Computed values

SrMg3(CO3)4 [R32, rhombohedral]; r²SCAN; first-order pressure coefficient of the electronic gap: 16.8 meV/GPa; calculated band-gap deformation potential dE_g/d ln V: -1.67 eV; calculated direct band gap deformation potential ∂Eg,dir/∂ln V: -1.97 eV; bulk modulus (K): 99.3 GPa
C4H5N9Zn [P21/c, monoclinic]; r2SCAN+rVV10; first-order pressure coefficient of the electronic gap: -79.3 meV/GPa; calculated band-gap deformation potential dE_g/d ln V: 1.02 eV; calculated direct band gap deformation potential ∂Eg,dir/∂ln V: 1.21 eV; bulk modulus (K): 12.9 GPa
BaAg2Se2 [I4/mmm, tetragonal]; r2SCAN+rVV10; first-order pressure coefficient of the electronic gap: 36.3 meV/GPa; calculated band-gap deformation potential dE_g/d ln V: -2.05 eV; calculated direct band gap deformation potential ∂Eg,dir/∂ln V: -2.54 eV; bulk modulus (K): 56.5 GPa
Rb2In2(Te4O10)(TeO3)2 [P-1, triclinic]; r²SCAN; first-order pressure coefficient of the electronic gap: -14.8 meV/GPa; calculated band-gap deformation potential dE_g/d ln V: 0.44 eV; calculated direct band gap deformation potential ∂Eg,dir/∂ln V: 0.61 eV; bulk modulus (K): 29.8 GPa
AgTeF5 [Pnma, orthorhombic]; r2SCAN+rVV10; first-order pressure coefficient of the electronic gap: -61.2 meV/GPa; calculated band-gap deformation potential dE_g/d ln V: 2.08 eV; calculated direct band gap deformation potential ∂Eg,dir/∂ln V: 2.08 eV; bulk modulus (K): 33.9 GPa
ordered AgAlTe0.5S1.5 [C2, monoclinic]; r²SCAN; first-order pressure coefficient of the electronic gap: 33.6 meV/GPa; calculated band-gap deformation potential dE_g/d ln V: -2.02 eV; calculated direct band gap deformation potential ∂Eg,dir/∂ln V: -2.08 eV; bulk modulus (K): 59.9 GPa
MgP2O6 [C2/c, monoclinic]; r²SCAN; first-order pressure coefficient of the electronic gap: 49.7 meV/GPa; calculated band-gap deformation potential dE_g/d ln V: -3.22 eV; calculated direct band gap deformation potential ∂Eg,dir/∂ln V: -3.96 eV; bulk modulus (K): 64.9 GPa
Nb2Pt3S8 [Pbam, orthorhombic]; r²SCAN; first-order pressure coefficient of the electronic gap: -75.0 meV/GPa; calculated band-gap deformation potential dE_g/d ln V: 2.19 eV; calculated direct band gap deformation potential ∂Eg,dir/∂ln V: 1.65 eV; bulk modulus (K): 29.2 GPa